[hybrid DFT (HSE06)] AgAu₂Pb [Cmc2₁] (remark: doubtful): density of states within about 0.2 eV of the Fermi level = 0.263 states/eV per atom
[DFT (LDA)] Au3AgIn2 [P3m1]: density of states within about 0.2 eV of the Fermi level = 0.322 states/eV per atom
[DFT (r2SCAN)] VTaNbN₃ [P3m1]: density of states within about 0.2 eV of the Fermi level = 0.579 states/eV per atom
[TM] CoIn2Si2 [C2/m], on the lattice of CoAl2Si2: density of states within about 0.2 eV of the Fermi level = 0.331 states/eV per atom
[DFT (r2SCAN)] CoNiCuAl₂ [P3m1], under 3 GPa pressure: density of states within about 0.2 eV of the Fermi level = 0.529 states/eV per atom
[DFT (LDA)] Cd₆Rh₂Pt [P3̄m1]: density of states within about 0.2 eV of the Fermi level = 0.418 states/eV per atom
[DFT (r2SCAN)] CuP₂WSe₆ [C2] (remark: doubtful: a missing or small moment may come from starting with too little spin, or none): density of states within about 0.2 eV of the Fermi level = 0.514 states/eV per atom
[vdW-DF2] Ti₂Cr₂C₃N [R3̄m]: density of states within about 0.2 eV of the Fermi level = 0.555 states/eV per atom
[DFT-PBEsol] YBi [Pm3̄m]: density of states within about 0.2 eV of the Fermi level = 1.099 states/eV per atom
[DFT (LDA)] Rb₂N₂F [C2/m], applied [001]–[010] shear of +1.2%: density of states within about 0.2 eV of the Fermi level = 0.436 states/eV per atom, energy relative to the unstrained cell = 0.147 meV/atom, shear stress = 0.204 GPa
[BEEF-vdW] FeMg₆Ge₂ [P6̄2m], (112̄0) biaxial strain, ε = -4.5%: density of states within about 0.2 eV of the Fermi level = 0.367 states/eV per atom, spin polarisation near the Fermi level = -8.83 %, largest spin moment on one atom = 1.993 μB
[DFT (r2SCAN)] Fe₂Co₂Pd₃ [R3m], (0001) biaxial strain, ε = +1.6%: density of states within about 0.2 eV of the Fermi level = 0.587 states/eV per atom, spin polarisation near the Fermi level = -50.56 %, largest spin moment on one atom = 3.200 μB, energy relative to the unstrained cell = 6.185 meV/atom, mean in-plane stress, positive in tension = 4.598 GPa
[DFT-PBEsol] In₅N₃Sb₂ [R3m] (remark: doubtful): density of states within about 0.2 eV of the Fermi level = 0.307 states/eV per atom
[SG4] Pd₂Ge [P4/nmm], (001) biaxial strain, ε = +1.2%: density of states within about 0.2 eV of the Fermi level = 0.191 states/eV per atom, energy relative to the unstrained cell = 3.307 meV/atom, mean in-plane stress, positive in tension = 2.927 GPa
[rSCAN] PdTe₅ [C2/m], (001) biaxial strain, ε = +2%: density of states within about 0.2 eV of the Fermi level = 0.130 states/eV per atom
[vdW-DF-C09] Ru₂RhCo₄Ni [P4/mmm]: density of states within about 0.2 eV of the Fermi level = 1.568 states/eV per atom, spin polarisation near the Fermi level = -9.70 %, largest spin moment on one atom = 0.532 μB
[HSE12+SOC] CuHf₂Sb₃ [P4̄m2] (remark: doubtful: the k-mesh, or the interpolation on it, may be too coarse): density of states within about 0.2 eV of the Fermi level = 0.327 states/eV per atom
[HSE06+D3(BJ)] MnFeSe₂ [P4̄m2]: density of states within about 0.2 eV of the Fermi level = 0.234 states/eV per atom, spin polarisation near the Fermi level = 85.31 %, largest spin moment on one atom = 3.971 μB
[HSE12s] ordered TiIn₀.₅Ga₀.₅ [P4/mmm]: density of states within about 0.2 eV of the Fermi level = 0.395 states/eV per atom, mean Fermi velocity = 6.311 10⁵ m/s
[DFT (r2SCAN)] Hf₃Zr₃PtSb₂ [P6̄2m]: density of states within about 0.2 eV of the Fermi level = 0.557 states/eV per atom
[DFT (LDA)] B2 RhAl [Pm-3m], -1% biaxial strain in the (110) plane: density of states within about 0.2 eV of the Fermi level = 0.303 states/eV per atom, mean Fermi velocity = 5.299 10⁵ m/s
[SOGGA] Zr₂AgAuIn₄ [Amm2]: density of states within about 0.2 eV of the Fermi level = 0.475 states/eV per atom
[rMS-RPBEl] Ti₅In₃ [Cmmm], fixed Ti₅Mg₃ cell: density of states within about 0.2 eV of the Fermi level = 1.125 states/eV per atom
[optB88-vdW] UPb [P4/mmm]: density of states within about 0.2 eV of the Fermi level = 2.461 states/eV per atom, mean Fermi velocity = 1.936 10⁵ m/s, spin polarisation near the Fermi level = 58.06 %, largest spin moment on one atom = 2.767 μB
[DFT (r2SCAN)] V₄CuNi₃ [Fmm2], (001)-plane biaxial strain: +1.5%, cell clamped out of plane: density of states within about 0.2 eV of the Fermi level = 1.145 states/eV per atom, energy relative to the unstrained cell = 7.642 meV/atom, mean in-plane stress, positive in tension = 6.822 GPa
[DFT (LDA)] Ba2IrO4 [I4/mmm], +0.8% biaxial strain in the (100) plane: density of states within about 0.2 eV of the Fermi level = 0.539 states/eV per atom
[OFR2] Nb₂WCo₄Ag [Pmmm], uniaxial strain ∥ [100]: +3%: density of states within about 0.2 eV of the Fermi level = 0.896 states/eV per atom
[TASK] Nb₅Ru [Cmmm], applied [001]–[100] shear of +4.5%: density of states within about 0.2 eV of the Fermi level = 0.702 states/eV per atom
[hybrid DFT (HSE06)] Co₂Pd₂Ni₃ [Cm]: density of states within about 0.2 eV of the Fermi level = 0.316 states/eV per atom, spin polarisation near the Fermi level = -34.00 %, largest spin moment on one atom = 2.295 μB
[rev-vdW-DF2] Sn₂VSe₅S [Cm]: density of states within about 0.2 eV of the Fermi level = 0.410 states/eV per atom, spin polarisation near the Fermi level = 37.86 %, largest spin moment on one atom = 0.595 μB
[hybrid DFT (HSE06)] Pb₂ZnSnTe₄ [R3m]: density of states within about 0.2 eV of the Fermi level = 0.050 states/eV per atom
[TASK] TiNb₄ [C2/m], uniaxial strain ∥ [100]: +1.6%: density of states within about 0.2 eV of the Fermi level = 1.198 states/eV per atom